Calculated properties

| crystal | method | result |
|---|---|---|
| CH₃CH(CH₃)NCHCH₃ adsorbate on the Co/Si-terminated CoSi₂(110) facet | rev-vdW-DF2 | ΔZPE of adsorption 0.05 eV; net Bader charge of the adsorbate -1.26 e; work function change upon adsorption at one adsorbate per 1.21 nm² -0.59 eV; highest harmonic vibrational frequency of the adsorbate 3028 cm^-1 |
| CH3NH2 adsorbed on Al-terminated D023-ZrAl3(110) | rev-vdW-DF2 | ΔZPE of adsorption 0.08 eV; net Bader charge of the adsorbate -0.08 e; work function change upon adsorption at one adsorbate per 1.47 nm² -0.74 eV; highest harmonic vibrational frequency of the adsorbate 3377 cm^-1 |